Calculated properties

Cd3BeSe4 (#215), (110) surface by r2SCAN+rVV10 -> γ_surf 0.5 J/m^2
Sn2SeS (#31), (021) surface by r²SCAN -> γ_surf 0.2 J/m^2
Bi4CuSnIr7Te3Se8 (#146), (10-11) surface by r²SCAN (remark: may be polar) -> γ_surf 1.0 J/m^2
In8AsO8 (#225), (211) surface by GGA-PBEsol -> γ_surf 0.4 J/m^2